Simulation summary

crystal, space group, case, theory, remark, result
Cu, "Fm-3m, No. 225", "free-standing (111) slab, 0.41 nm thick,, 2-atomic-layer film with current flowing along [10-1] at 300 K", PBEsol on rescaled r²SCAN geometries, not checked against measurements, "ballistic Landauer conductance per width 7.00 G₀/nm; ballistic conductance per unit area 1.32 ×10¹⁵ S/m²; specific ballistic conductance (G/A) divided by its bulk value 1.11; bulk-normalized conductivity (CRTA, same τ as bulk) 1.08"
Al3Ti, I4/mmm, "free-standing 0.69 nm thick (112) film, D022 structure, 3 atomic layers, 300 K, current along [1-10]", PBEsol on rescaled r²SCAN geometries, not checked against measurements; functionals differ widely on its moments, conductance per unit width in the ballistic limit (Fermi energy shifted by -0.2 eV) 4.64 G₀/nm; conductance per unit width in the ballistic limit (Fermi energy shifted by -0.1 eV) 5.06 G₀/nm; conductance per unit width in the ballistic limit (Fermi energy shifted by +0.1 eV) 4.14 G₀/nm; conductance per unit width in the ballistic limit (Fermi energy shifted by +0.2 eV) 3.17 G₀/nm
Al-Sc compound Al3Sc, "Pm-3m, No. 221", "free-standing (110) slab, 0.72 nm thick,, 5 atomic layers, Al-terminated on both sides, ordered O adlayer of 4.2 atoms/nm² on the top surface, T = 300 K, transport along [1-10]", r2SCAN, not checked against measurements, "ballistic Landauer conductance per width 2.60 G₀/nm; ballistic conductance per unit area 0.278 ×10¹⁵ S/m²; specific ballistic conductance (G/A) divided by its bulk value 0.487; bulk-normalized conductivity (CRTA, same τ as bulk) 0.220; ballistic conductance relative to the clean film along the same crystal direction 0.427"
Rh, Fm-3m, "free-standing 1.71 nm thick (100) film, 9 atomic layers, 300 K, current along [001]", PBEsol on rescaled r²SCAN geometries, not checked against measurements, conductance per unit width in the ballistic limit (Fermi energy shifted by -0.2 eV) 41.7 G₀/nm; conductance per unit width in the ballistic limit (Fermi energy shifted by -0.1 eV) 40.0 G₀/nm; conductance per unit width in the ballistic limit (Fermi energy shifted by +0.1 eV) 43.7 G₀/nm; conductance per unit width in the ballistic limit (Fermi energy shifted by +0.2 eV) 42.8 G₀/nm
RhAl, Pm-3m, "free-standing 1.94 nm thick (100) film, 13 atomic layers, both faces Al-terminated, 300 K, current along [010]", PBEsol on rescaled r²SCAN geometries, not checked against measurements, "ballistic Landauer conductance per width 16.5 G₀/nm; ballistic conductance per unit area 0.663 ×10¹⁵ S/m²; specific ballistic conductance (G/A) divided by its bulk value 1.37; bulk-normalized conductivity (CRTA, same τ as bulk) 0.979; majority-spin ballistic conductance fraction G_maj/(G_maj + G_min) 57 %"
titanium nitride TiN, "Fm-3m, No. 225", "free-standing (100) slab, 0.64 nm thick,, 3 atomic layers thick, top surface covered by an ordered chlorine overlayer at 5.6 atoms nm⁻², T = 300 K, current ∥ [011]", PBEsol on rescaled r²SCAN geometries, not checked against measurements, "ballistic Landauer conductance per width 7.28 G₀/nm; ballistic conductance per unit area 0.894 ×10¹⁵ S/m²; specific ballistic conductance (G/A) divided by its bulk value 0.705; bulk-normalized conductivity (CRTA, same τ as bulk) 0.612; ballistic conductance relative to the clean film along the same crystal direction 0.748"
Ru-Al compound RuAl, "Pm-3m, No. 221", "free-standing (100) slab, 0.75 nm thick,, 5 atomic layers, Al-terminated on both sides, ordered H adlayer of 5.6 atoms/nm² on the top surface, T = 300 K, transport along [010]", PBEsol on rescaled r²SCAN geometries, not checked against measurements, conductance per unit width in the ballistic limit (Fermi energy shifted by -0.2 eV) 7.42 G₀/nm; conductance per unit width in the ballistic limit (Fermi energy shifted by -0.1 eV) 5.74 G₀/nm; conductance per unit width in the ballistic limit (Fermi energy shifted by +0.1 eV) 4.40 G₀/nm; conductance per unit width in the ballistic limit (Fermi energy shifted by +0.2 eV) 4.26 G₀/nm
W, "Im-3m, No. 229", "free-standing (111) slab, 1.19 nm thick,, 13-atomic-layer film with current flowing along [10-1] at 300 K", PBEsol + non-self-consistent spin-orbit coupling on rescaled r²SCAN geometries, not checked against measurements, conductance per unit width in the ballistic limit (Fermi energy shifted by -0.2 eV) 6.22 G₀/nm; conductance per unit width in the ballistic limit (Fermi energy shifted by -0.1 eV) 5.77 G₀/nm; conductance per unit width in the ballistic limit (Fermi energy shifted by +0.1 eV) 6.28 G₀/nm; conductance per unit width in the ballistic limit (Fermi energy shifted by +0.2 eV) 5.08 G₀/nm
Ir, "Fm-3m, No. 225", "free-standing (110) slab, 2.32 nm thick,, 17-atomic-layer film with current flowing along [1-10] at 300 K", r2SCAN, not checked against measurements, conductance per unit width in the ballistic limit (Fermi energy shifted by -0.2 eV) 42.9 G₀/nm; conductance per unit width in the ballistic limit (Fermi energy shifted by -0.1 eV) 44.7 G₀/nm; conductance per unit width in the ballistic limit (Fermi energy shifted by +0.1 eV) 47.3 G₀/nm; conductance per unit width in the ballistic limit (Fermi energy shifted by +0.2 eV) 48.3 G₀/nm
vanadium silicide VSi2, "P6222, No. 180", "free-standing (10-10) slab, 0.74 nm thick,, [1-210] transport at 300 K, 11-atomic-layer slab with two Si-terminated surfaces, each cleaved 0.64 Å above the underlying Si layer", r2SCAN, not checked against measurements, "ballistic Landauer conductance per width 2.52 G₀/nm; ballistic conductance per unit area 0.264 ×10¹⁵ S/m²; specific ballistic conductance (G/A) divided by its bulk value 0.646; bulk-normalized conductivity (CRTA, same τ as bulk) 0.578"
Mo, "Im-3m, No. 229", "free-standing (110) slab, 1.12 nm thick,, 5 atomic layers thick, top surface covered by an ordered fluorine overlayer at 7.1 atoms nm⁻², T = 300 K, current ∥ [1-1-1]", RPBE on rescaled r²SCAN geometries, not checked against measurements, "ballistic Landauer conductance per width 15.0 G₀/nm; ballistic conductance per unit area 1.04 ×10¹⁵ S/m²; specific ballistic conductance (G/A) divided by its bulk value 0.851; bulk-normalized conductivity (CRTA, same τ as bulk) 0.588; ballistic conductance relative to the clean film along the same crystal direction 0.765"
Al, "Fm-3m, No. 225", "free-standing (110) slab, 2.96 nm thick,, 21-atomic-layer film with current flowing along [001] at 300 K", RPBE on rescaled r²SCAN geometries, not checked against measurements, "ballistic Landauer conductance per width 47.8 G₀/nm; ballistic conductance per unit area 1.23 ×10¹⁵ S/m²; specific ballistic conductance (G/A) divided by its bulk value 0.804; bulk-normalized conductivity (CRTA, same τ as bulk) 0.698"
nickel silicide NiSi2, "Fm-3m, No. 225", "free-standing (111) slab, 1.55 nm thick,, atomic layers: 15, termination: Si on Ni (both faces), unrelaxed first interlayer spacing: 0.78 Å, temperature: 300 K, current direction: [10-1]", PBEsol on rescaled r²SCAN geometries, not checked against measurements, conductance per unit width in the ballistic limit (Fermi energy shifted by -0.2 eV) 8.03 G₀/nm; conductance per unit width in the ballistic limit (Fermi energy shifted by -0.1 eV) 8.79 G₀/nm; conductance per unit width in the ballistic limit (Fermi energy shifted by +0.1 eV) 10.4 G₀/nm; conductance per unit width in the ballistic limit (Fermi energy shifted by +0.2 eV) 10.4 G₀/nm
titanium silicide TiSi2, "Fddd, No. 70", "free-standing (001) slab, 1.7 nm thick,, lattice parameters ordered a < b < c, thickness 8 atomic layers, top face covered with an ordered layer of adsorbed hydrogen at 5.1 atoms/nm², [100] transport at 300 K", PBEsol on rescaled r²SCAN geometries, not checked against measurements, conductance per unit width in the ballistic limit (Fermi energy shifted by -0.2 eV) 12.1 G₀/nm; conductance per unit width in the ballistic limit (Fermi energy shifted by -0.1 eV) 11.2 G₀/nm; conductance per unit width in the ballistic limit (Fermi energy shifted by +0.1 eV) 10.4 G₀/nm; conductance per unit width in the ballistic limit (Fermi energy shifted by +0.2 eV) 11.6 G₀/nm
Au, Fm-3m, "free-standing 2.38 nm thick (111) film, 10 atomic layers, 300 K, current along [1-21]", RPBE on rescaled r²SCAN geometries, not checked against measurements, "ballistic Landauer conductance per width 25.2 G₀/nm; ballistic conductance per unit area 0.806 ×10¹⁵ S/m²; specific ballistic conductance (G/A) divided by its bulk value 0.964; bulk-normalized conductivity (CRTA, same τ as bulk) 0.966"
niobium arsenide NbAs, "I41md, No. 109", "free-standing (001) slab, 0.59 nm thick,, 4-atomic-layer asymmetric slab, ordered N adsorption on the Nb-terminated top side at 8.3 × 10¹⁴ atoms/cm², 300 K, conduction along the high-conductance in-plane <100> axis", PBEsol on rescaled r²SCAN geometries, not checked against measurements, "ballistic Landauer conductance per width 6.00 G₀/nm; ballistic conductance per unit area 0.796 ×10¹⁵ S/m²; specific ballistic conductance (G/A) divided by its bulk value 14.7; bulk-normalized conductivity (CRTA, same τ as bulk) 10.7; ballistic conductance relative to the clean film along the same crystal direction 1.27"
nickel silicide NiSi, "Pnma, No. 62", "free-standing (010) slab, 0.67 nm thick,, 4 atomic layers thick, top surface covered by an ordered hydrogen overlayer at 3.5 atoms nm⁻², T = 300 K, current ∥ [001]", RPBE on rescaled r²SCAN geometries, not checked against measurements, conductance per unit width in the ballistic limit (Fermi energy shifted by -0.2 eV) 3.34 G₀/nm; conductance per unit width in the ballistic limit (Fermi energy shifted by -0.1 eV) 2.82 G₀/nm; conductance per unit width in the ballistic limit (Fermi energy shifted by +0.1 eV) 2.56 G₀/nm; conductance per unit width in the ballistic limit (Fermi energy shifted by +0.2 eV) 3.61 G₀/nm
IrAl, Pm-3m, "free-standing 1.05 nm thick (100) film, 7 atomic layers, both faces Al-terminated, 300 K, current along [011]", PBEsol on rescaled r²SCAN geometries, not checked against measurements, conductance per unit width in the ballistic limit (Fermi energy shifted by -0.2 eV) 6.20 G₀/nm; conductance per unit width in the ballistic limit (Fermi energy shifted by -0.1 eV) 6.63 G₀/nm; conductance per unit width in the ballistic limit (Fermi energy shifted by +0.1 eV) 7.98 G₀/nm; conductance per unit width in the ballistic limit (Fermi energy shifted by +0.2 eV) 9.53 G₀/nm
Ru, "P63/mmc, No. 194", "free-standing (11-20) slab, 1.76 nm thick,, 13-atomic-layer film with current flowing along [0001] at 300 K", PBEsol on rescaled r²SCAN geometries, not checked against measurements; functionals differ widely on its moments, "ballistic Landauer conductance per width 25.9 G₀/nm; ballistic conductance per unit area 1.15 ×10¹⁵ S/m²; specific ballistic conductance (G/A) divided by its bulk value 0.678; bulk-normalized conductivity (CRTA, same τ as bulk) 0.387"
Cu-Al compound CuAl2, "I4/mcm, No. 140", "free-standing (100) slab, 1.1 nm thick,, [001] transport at 300 K, 11-atomic-layer slab with two Al-terminated surfaces, each cleaved 1.09 Å above the underlying Al layer", r2SCAN, not checked against measurements, conductance per unit width in the ballistic limit (Fermi energy shifted by -0.2 eV) 15.0 G₀/nm; conductance per unit width in the ballistic limit (Fermi energy shifted by -0.1 eV) 14.5 G₀/nm; conductance per unit width in the ballistic limit (Fermi energy shifted by +0.1 eV) 13.6 G₀/nm; conductance per unit width in the ballistic limit (Fermi energy shifted by +0.2 eV) 13.7 G₀/nm
tantalum nitride TaN, "P-6m2, No. 187", "free-standing (0001) slab, 2.16 nm thick,, 15 atomic layers thick, Ta-terminated top and bottom, current in the [11-20] direction at 300 K", RPBE on rescaled r²SCAN geometries, not checked against measurements; functionals differ widely on its moments, conductance per unit width in the ballistic limit (Fermi energy shifted by -0.2 eV) 11.9 G₀/nm; conductance per unit width in the ballistic limit (Fermi energy shifted by -0.1 eV) 11.0 G₀/nm; conductance per unit width in the ballistic limit (Fermi energy shifted by +0.1 eV) 7.39 G₀/nm; conductance per unit width in the ballistic limit (Fermi energy shifted by +0.2 eV) 5.77 G₀/nm
molybdenum phosphide MoP, "P-6m2, No. 187", "free-standing (10-10) slab, 0.84 nm thick,, 6-atomic-layer slab with inequivalent surfaces, ordered H overlayer adsorbed on the P-terminated top at a coverage of 9.7 atoms nm⁻², current in the [1-210] direction at 300 K", r2SCAN, not checked against measurements, "ballistic Landauer conductance per width 6.46 G₀/nm; ballistic conductance per unit area 0.595 ×10¹⁵ S/m²; specific ballistic conductance (G/A) divided by its bulk value 0.993; bulk-normalized conductivity (CRTA, same τ as bulk) 0.579; ballistic conductance relative to the clean film along the same crystal direction 0.840"
Ta, Im-3m, "free-standing 1.82 nm thick (100) film, 11 atomic layers, 300 K, current along [011]", r2SCAN, not checked against measurements, "ballistic Landauer conductance per width 27.1 G₀/nm; ballistic conductance per unit area 1.15 ×10¹⁵ S/m²; specific ballistic conductance (G/A) divided by its bulk value 0.678; bulk-normalized conductivity (CRTA, same τ as bulk) 0.568"
molybdenum silicide MoSi2, "I4/mmm, No. 139", "free-standing (001) slab, 1.95 nm thick,, atomic layers: 15, termination: Si on Mo (both faces), unrelaxed first interlayer spacing: 1.29 Å, temperature: 300 K, current direction: [110]", r2SCAN, not checked against measurements, "ballistic Landauer conductance per width 4.99 G₀/nm; ballistic conductance per unit area 0.198 ×10¹⁵ S/m²; specific ballistic conductance (G/A) divided by its bulk value 1.76; bulk-normalized conductivity (CRTA, same τ as bulk) 1.64"
Pt-Al compound PtAl, "P213, No. 198", "free-standing (100) slab, 0.98 nm thick,, 8 atomic planes, Al/Pt-terminated top and bottom, each cut 0.92 Å above the next Al/Pt plane, 300 K, J ∥ lower-σ in-plane <100> axis", PBEsol on rescaled r²SCAN geometries, not checked against measurements, "ballistic Landauer conductance per width 5.17 G₀/nm; ballistic conductance per unit area 0.411 ×10¹⁵ S/m²; specific ballistic conductance (G/A) divided by its bulk value 1.97; bulk-normalized conductivity (CRTA, same τ as bulk) 1.72"
Co-Al compound CoAl, "Pm-3m, No. 221", "free-standing (110) slab, 0.4 nm thick,, 2-atomic-layer film with current flowing along [001] at 300 K", RPBE on rescaled PBEsol geometries, not checked against measurements; functionals differ widely on its moments, conductance per unit width in the ballistic limit (Fermi energy shifted by -0.2 eV) 8.39 G₀/nm; conductance per unit width in the ballistic limit (Fermi energy shifted by -0.1 eV) 7.93 G₀/nm; conductance per unit width in the ballistic limit (Fermi energy shifted by +0.1 eV) 8.03 G₀/nm; conductance per unit width in the ballistic limit (Fermi energy shifted by +0.2 eV) 8.28 G₀/nm
Os, "P63/mmc, No. 194", "free-standing (0001) slab, 1.73 nm thick,, 8-atomic-layer film with current flowing along [1-100] at 300 K", PBEsol + non-self-consistent spin-orbit coupling on rescaled r²SCAN geometries, not checked against measurements, "ballistic Landauer conductance per width 28.5 G₀/nm; ballistic conductance per unit area 1.28 ×10¹⁵ S/m²; specific ballistic conductance (G/A) divided by its bulk value 1.17; bulk-normalized conductivity (CRTA, same τ as bulk) 1.01"
Co, Fm-3m, "free-standing 1.73 nm thick (100) film, 10 atomic layers, 300 K, current along [011]", PBEsol, not checked against measurements, conductance per unit width in the ballistic limit (Fermi energy shifted by -0.2 eV) 31.3 G₀/nm; conductance per unit width in the ballistic limit (Fermi energy shifted by -0.1 eV) 31.7 G₀/nm; conductance per unit width in the ballistic limit (Fermi energy shifted by +0.1 eV) 32.9 G₀/nm; conductance per unit width in the ballistic limit (Fermi energy shifted by +0.2 eV) 33.5 G₀/nm
cobalt silicide CoSi, "P213, No. 198", "free-standing (100) slab, 0.22 nm thick,, 4 atomic planes, Co/Si-terminated top and bottom, each cut 0.87 Å above the next Co/Si plane, 300 K, J ∥ lower-σ in-plane <100> axis", r2SCAN, "not checked against measurements; the relaxation wasn't fully converged; magnetic here, unlike the bulk, perhaps spuriously; functionals differ widely on its moments", conductance per unit width in the ballistic limit (Fermi energy shifted by -0.2 eV) 3.01 G₀/nm; conductance per unit width in the ballistic limit (Fermi energy shifted by -0.1 eV) 3.54 G₀/nm; conductance per unit width in the ballistic limit (Fermi energy shifted by +0.1 eV) 4.29 G₀/nm; conductance per unit width in the ballistic limit (Fermi energy shifted by +0.2 eV) 4.32 G₀/nm
Ni-Al compound NiAl, "Pm-3m, No. 221", "free-standing (100) slab, 1.29 nm thick,, 9 atomic layers, Al-terminated on both sides, ordered H adlayer of 6.1 atoms/nm² on the top surface, T = 300 K, transport along [010]", RPBE on rescaled r²SCAN geometries, not checked against measurements, conductance per unit width in the ballistic limit (Fermi energy shifted by -0.2 eV) 14.0 G₀/nm; conductance per unit width in the ballistic limit (Fermi energy shifted by -0.1 eV) 14.3 G₀/nm; conductance per unit width in the ballistic limit (Fermi energy shifted by +0.1 eV) 13.9 G₀/nm; conductance per unit width in the ballistic limit (Fermi energy shifted by +0.2 eV) 13.6 G₀/nm
zirconium nitride ZrN, "Fm-3m, No. 225", "free-standing (110) slab, 0.65 nm thick,, 4-atomic-layer film with current flowing along [001] at 300 K", r2SCAN, "not checked against measurements; magnetic here, unlike the bulk, perhaps spuriously; functionals differ widely on its moments", conductance per unit width in the ballistic limit (Fermi energy shifted by -0.2 eV) 4.79 G₀/nm; conductance per unit width in the ballistic limit (Fermi energy shifted by -0.1 eV) 5.58 G₀/nm; conductance per unit width in the ballistic limit (Fermi energy shifted by +0.1 eV) 6.72 G₀/nm; conductance per unit width in the ballistic limit (Fermi energy shifted by +0.2 eV) 7.29 G₀/nm
tantalum phosphide TaP, "I41md, No. 109", "free-standing (001) slab, 1.71 nm thick,, 12-atomic-layer slab, asymmetrically terminated, topmost layer Ta, 300 K, J ∥ lower-σ in-plane <100> axis", PBEsol + non-self-consistent spin-orbit coupling on rescaled r²SCAN geometries, not checked against measurements; functionals differ widely on its moments, conductance per unit width in the ballistic limit (Fermi energy shifted by -0.2 eV) 9.25 G₀/nm; conductance per unit width in the ballistic limit (Fermi energy shifted by -0.1 eV) 8.64 G₀/nm; conductance per unit width in the ballistic limit (Fermi energy shifted by +0.1 eV) 6.92 G₀/nm; conductance per unit width in the ballistic limit (Fermi energy shifted by +0.2 eV) 5.42 G₀/nm